DFT results

At the r²SCAN level, CrB-type CaSi (space group Cmcm) (remark: doubtful) shows an average Fermi velocity of 3.606 10⁵ m/s. At the PBE level, rhombohedral MgRuN2 (space group R3m) shows an average Fermi velocity of 1.787 10⁵ m/s.